Crystal & Symmetry & Functional & Result \\
\hline
La3PdN & #62 & r2SCAN & C11 104 GPa; C12 56.5 GPa; C13 57.7 GPa; C22 103 GPa; C23 59.3 GPa; C33 99.7 GPa \\
Zr2IrCu & P21/m & r2SCAN & C46 -0.2 GPa \\
NaMg2V3O10 & P-1 & r2SCAN & C44 33.2 GPa; C55 34.3 GPa; C66 33.0 GPa; C14 3.2 GPa; C15 -4.5 GPa; C16 -5.7 GPa \\
Ta2AuAl3 & #194 & r2SCAN & C11 318 GPa; C12 94.3 GPa; C13 105 GPa; C33 371 GPa; C44 106 GPa \\
SrHCl3 & #14 & r2SCAN & C46 -2.2 GPa \\
OsBr4 & #61 & r2SCAN+rVV10 & C44 6.7 GPa; C55 11.6 GPa; C66 10.2 GPa \\
Ba3Si2B6O16 & #2 & r2SCAN & C24 1.9 GPa; C25 3.2 GPa; C26 7.9 GPa; C34 6.0 GPa; C35 1.9 GPa; C36 -12.4 GPa \\
Sc4TiPt5 & #123 & r2SCAN & C11 187 GPa; C12 140 GPa; C13 136 GPa; C33 189 GPa; C44 52.6 GPa; C66 53.4 GPa \\